When InMnTi₂ (110) [P4/mmm, #123] (6.4 Å film) is calculated with HISS, the vacuum work function is 4.74 eV.

We ran HSE06 on a Sr dopant on a Mg site in normal spinel magnesium aluminium oxide (1 in 8) (remark: doubtful: it includes the strain energy of another functional's geometry) and found that its energy of substitution is 2.18 eV.

When the (100) surface of TaPd8 [I4/mmm] (16.5 Å film) is calculated with EAM (force field), the surface energy γ is 1.62 J/m^2.

We ran r2SCAN on a neutral Zr vacancy in Zr3SnTe8 [P63mc] (24-atom cell, from the pure elements) and found that its ΔE_f is 3.82 eV.

When ZnCd₄Se₂S₂Te [C2, #5] is calculated with SevenNet-0 (machine-learned potential), the enthalpy of formation is -0.61 eV per atom.

When Rh₂Ta [I4₁/amd, #141] is calculated with HSE06, the calculated energy band gap is 0.00 eV.

When VCsN₂ [Fd3̄m, #227] is calculated with DSH, the calculated largest eigenvalue gap in the neighborhood of the Fermi level is 1.304 eV and the calculated energy of the lowest unoccupied state relative to the highest occupied state is 1.304 eV.

We ran r2SCAN on PdRh₂Nb [P4/mmm, #123] and found that its cell length a is 3.941 Å and its lattice parameter c is 3.796 Å.

We ran HSE06 on Cu₄Si₂TeSe₅ [P1, #1] and found that its average distance from Te to its 4 nearest neighbors is 2.525 Å.

When Cu₂UAs₂ (112̄0) [P3̄m1, #164] (4.0 Å film) is calculated with HSE12s, the magnetic moment is 0.40 μ_B/atom.

When an As dopant on a S site (next to 4 Bi) in Bi₂SrS₄ [Cmcm, #63] (4.17% As) is calculated with HSE06, the cell length a is 4.043 Å, the lattice parameter b is 13.37 Å, the lattice parameter c is 13.67 Å, the mean dopant-site bond length (CN = 4) is 2.902 Å and the ΔV/V (per-atom volumes) is 0.808 %.

We ran PBEsol on Al₂IrLa [Cmcm, #63] and found that its DOS within ~0.2 eV of E_F is 0.605 states/eV per atom.

We ran SOGGA on Ni₃Pt₅Co₂ [C2/m, #12] and found that its DOS within ~0.2 eV of E_F is 1.258 states/eV per atom, its spin polarization around the Fermi energy is -56.50 % and its maximum spin magnetic moment on a single atom is 1.931 μ_B.

When neutral O in an interstitial position in IrFr₃F₆ [Fm3̄m, #225] (30-atom cell) is calculated with RS-DDH, the calculated largest eigenvalue gap in the neighborhood of the Fermi level is 4.352 eV, the calculated energy of the lowest unoccupied state relative to the highest occupied state is 0.222 eV and the total spin moment per cell is 2 μ_B.

We ran r2SCAN on Sn₆Au₃NiPd₂ (110) [C2/m, #12] (12.1 Å film) and found that its avg. NN distance r_NN is 2.665 Å, its distance between the top and bottom atomic planes of the slab is 11.25 Å and its minimum distance between any two atoms is 2.560 Å.

We ran HISS on a neutral Ru vacancy (next to 2 Ir and 10 Ru) in IrRu₅ [P6̄2m, #189] (36-atom cell) and found that its DOS within ~0.4 eV of E_F is 0.650 states/eV per atom.